compound, symmetry, system, method, formation energy per atom [eV per atom], measured
CsRbPd2F6, Fm-3m, -, r²SCAN+rVV10, -2.2, -
chalcopyrite CdGeP2, I-42d, -, r²SCAN, -0.2, formation enthalpy = -97.2 kJ/mol
YPtSi, "P-6m2, hexagonal", -, r²SCAN, -1.3, -
cubic ZrMo2O8, "P2_13, cubic", -, r²SCAN+U, -2.4, -
CoCl3, "C2/m, monoclinic", NM calculation, r²SCAN+rVV10, -0.9, -
TlFeO2, "R32, rhombohedral", -, r²SCAN+U, -1.4, -
Ta3Be2, P4/mbm, -, r²SCAN, -0.2, -
UIr2Si2, "I4/mmm, tetragonal", -, r²SCAN, -1.0, -
La3Au3As4, "P-3m1, trigonal", -, r²SCAN+rVV10, -1.1, -
BaO, "P6_3/mmc, hexagonal", -, PBE, -2.5, BaO (Fm-3m): formation enthalpy = -553.5 kJ/mol
MnCrO4, "P1, triclinic", -, r²SCAN+U, -1.9, -
TiNiSi-type LaPdSn, -, -, r²SCAN, -1.0, -
antifluorite Li2S, "Fm-3m, cubic", -, r²SCAN, -1.5, formation enthalpy = -441.4 kJ/mol (298.15 K)
Tl2HfF6, Amm2, -, HSE06, -3.0, -
Ni9Bi, "P-3, trigonal", -, r²SCAN, 0.1, -
Rb2LuYO4, "Pnnm, orthorhombic", -, HSE06, -2.8, -
ThFe2Br, "P-3m1, trigonal", -, r²SCAN+rVV10, -0.6, -
Pd5Pt4Pb, "Cmmm, orthorhombic", -, PBE, -0.1, -
Rb2PtI4, "P4/mmm, tetragonal", -, r²SCAN+rVV10, -1.0, -
SnTa3S6, "P6_3/mcm, hexagonal", -, r²SCAN, -1.1, -
ScO(OH), Pmn21, -, HSE06, -2.7, ScO(OH) (orthorhombic): formation enthalpy = -1093.3 kJ/mol (298 K)
MnReI6, "P-31m, trigonal", -, r²SCAN+U+rVV10, -0.3, -
Rb3Lu(PO4)2, P-3m1, -, HSE06, -2.7, -
Ti2Nb3S2, I4/mmm, -, r²SCAN, -0.9, -